First-principles data

AlB2-type ScB2, Pb_Sc defect, on 1 of 8 sublattice sites | hybrid DFT (HSE06) | substitutional energy 6.40 eV
WTa6C7 (space group P-1, No. 2), neutral B_i defect, 42 atoms per supercell, pure elements as reference | optPBE-vdW (remark: doubtful: it includes the strain energy of another functional's geometry) | E_f 3.36 eV
MoReS3Se (space group Cm), neutral antisite S on the Re sublattice (next to 6 S), 24-atom host supercell, chemical potentials taken from the elemental phases | rVV10 | E_f 2.94 eV
Zr5Si3 (space group Fmmm), Hf substituting for Zr (14-fold site), 1 in 20 | r2SCAN+SOC | substitutional energy 0.15 eV
SrHOBr (space group P63mc, No. 186) | r2SCAN+D3(BJ) | ΔH_f -2.30 eV per atom
FrKScAgCl6 (space group F-43m) | DFT (r2SCAN) | ΔH_f -2.03 eV per atom
Th4N2Bi2SO (space group C222, No. 21) | DFT-PBEsol | speed of sound (shear waves, polycrystal) 1.811 km/s | Debye temperature (elastic) 213.5 K
Hg5CdSe2Te4 (space group Cm, No. 8), neutral v_Se defect (next to 4 Hg), 36 atoms per supercell, pure elements as reference | SevenNet-0 (machine-learned potential) | E_f 0.95 eV
In2ZrI6 (space group R-3), sheet, 4 layers | hybrid DFT (HSE06) | theoretical band gap 1.95 eV
YScPt (space group P-62m), (10-10) surface, 18.3 Å film | DFT (r2SCAN) | surface energy σ 1.31 J/m2
FeRu2V5(100) slab (space group I4/mmm, No. 139), film thickness 10.3 Å | DFT-PBEsol | surface energy σ 3.05 J/m2
CrSnO2 (space group R-3m), neutral O vacancy, 28-atom cell, from the pure elements | MS-PBEl (remark: doubtful: it includes the strain energy of another functional's geometry) | E_f 4.19 eV